DFT results

Compound	Symmetry	System	Functional	Remark	Average DOS within approximately ±0.2 eV of the Fermi level [states/eV per atom]
AgCuZn2(100) slab	I-4m2	thickness t = 3.7 Å	HSE06	doubtful	0.392